monoclinic ZrO2 [P21/c], C on O's site, on the O site with 4 Zr neighbours at a mean 2.21 Å, net spin 0 μB at charge 0 and 1 μB at charge -1, in a metastable form at charge 0; r2SCAN meta-GGA (remark: one charge is never the lowest (negative U); a lower electronic state was found; such energies were too low in their lab check); vertical photoionization energy (electron release from charge -1): 3.93 eV
rutile GeO2 [P4_2/mnm], cobalt substituting for germanium, total magnetic moment 2 μB for q = -1 and 3 μB for q = -2, metastable configuration at q = -1; HSE06 hybrid DFT (remark: a lower electronic state was found; such energies were too low in their lab check); vertical photoionization energy (electron release from charge -2): 2.12 eV; vertical emission energy if radiative (hole capture at charge -2): 1.65 eV
corundum (Al2O3), tantalum substituting for aluminum, total magnetic moment 1 μB for q = -3 and 0 μB for q = -4, metastable configuration at q = -4; r2SCAN meta-GGA (remark: one charge is never the lowest (negative U); one charge would lose its carrier to a band; such energies were too low in their lab check); vertical photoionization energy (electron release from charge -4): 1.01 eV; vertical emission energy if radiative (hole capture at charge -4): 6.14 eV
3C-SiC, nitrogen interstitial, total magnetic moment 1 μB for q = 0 and 0 μB for q = -1; r2SCAN meta-GGA (remark: one charge would lose its carrier to a band; such energies were too low in their lab check); vertical photoionization energy (electron release from charge -1): 0.63 eV; vertical emission energy if radiative (hole capture at charge -1): 1.09 eV
bixbyite Y2O3, cobalt substituting for yttrium, Y sublattice position coordinated by 6 O atoms, mean separation 2.28 Å, total spin magnetization 3 μB (charge state +1), 4 μB (charge state 0), metastable state of the +1 defect; HISS (remark: the same atoms are lower as another defect; the host also self-traps holes; such values missed their lab check); vertical photoionization energy (hole release from charge +1): 2.14 eV
bixbyite In2O3 [Ia-3], calcium substituting for indium, In site with O coordination number 6 and average bond distance 2.18 Å, supercell moment 2 μB for charge +1, 1 μB for charge 0; HISS (remark: the same atoms are lower as another defect; the host also self-traps holes; such values missed their lab check); vertical photoionization energy (hole release from charge +1): 2.28 eV
monoclinic HfO2 [P2_1/c], complex formed by aluminum substituting for hafnium and an oxygen vacancy, O sublattice position coordinated by 3 Hf atoms, mean separation 2.08 Å, total spin magnetization 1 μB (charge state +2), 0 μB (charge state +1), metastable state of the +1 defect; HISS (remark: the host also self-traps holes; such values missed their lab check); vertical photoionization energy (hole release from charge +2): 2.88 eV
anatase (TiO2), copper substituting for titanium, total magnetic moment 5 μB for q = +2 and 4 μB for q = +1; HISS (remark: the same atoms are lower as another defect; a lower electronic state was found; the host also self-traps holes; such values missed their lab check); vertical photoionization energy (hole release from charge +2): 2.27 eV
zinc-blende BN, chromium substituting for boron, total magnetic moment 4 μB for q = -1 and 5 μB for q = -2; HISS (remark: such values missed their lab check); vertical photoionization energy (electron release from charge -2): 0.76 eV; vertical emission energy if radiative (hole capture at charge -2): 5.89 eV
alpha-quartz SiO2, complex formed by arsenic substituting for silicon and carbon substituting for oxygen, total magnetic moment 0 μB for q = -1 and 1 μB for q = -2, metastable configuration at q = -1; HSE06 hybrid DFT (remark: it has rearranged away from the named sites; one charge is never the lowest (negative U); the pair isn't bound at some charges; such energies were too low in their lab check); vertical photoionization energy (electron release from charge -2): 3.07 eV; vertical emission energy if radiative (hole capture at charge -2): 4.75 eV
Si, complex formed by tin on a lattice site and a nitrogen interstitial, total magnetic moment 1 μB for q = 0 and 0 μB for q = -1, metastable configuration at q = 0; DD-r2SCAN (remark: such values missed their lab check); vertical photoionization energy (electron release from charge -1): 0.35 eV; vertical emission energy if radiative (hole capture at charge -1): 0.80 eV
GaAs, complex formed by beryllium substituting for gallium and an arsenic vacancy, total magnetic moment 0 μB for q = 0 and 1 μB for q = -1, metastable configuration at q = 0; DD-r2SCAN (remark: one charge is never the lowest (negative U); such values missed their lab check); vertical photoionization energy (electron release from charge -1): 0.68 eV; vertical emission energy if radiative (hole capture at charge -1): 0.67 eV
GaP, gallium self-interstitial, total magnetic moment 0 μB for q = +1 and 1 μB for q = 0; r2SCAN meta-GGA (remark: one charge is never the lowest (negative U); such energies were too low in their lab check); vertical photoionization energy (electron release from charge 0): 1.08 eV; vertical emission energy if radiative (hole capture at charge 0): 0.77 eV
rutile SnO2 [P42/mnm], Os on Sn's site, net spin 3 μB at charge +1 and 2 μB at charge 0; HSE06 hybrid DFT (remark: such energies were too low in their lab check); vertical photoionization energy (electron release from charge 0): 1.40 eV; vertical emission energy if radiative (hole capture at charge 0): 1.46 eV; vertical photoionization energy (hole release from charge +1): 2.84 eV
β-Ga2O3, complex formed by nitrogen substituting for oxygen and a gallium vacancy, mean bond lengths 1.84 Å to the 4 O neighbours of the Ga site and 1.87 Å to the 3 Ga neighbours of the O site, net magnetization 1 μB at charge +1 and 2 μB at charge 0, metastable configuration of charge +1; HISS (remark: it has rearranged away from the named sites; the same atoms are lower as another defect; one charge is never the lowest (negative U); such values missed their lab check); vertical photoionization energy (electron release from charge 0): 4.62 eV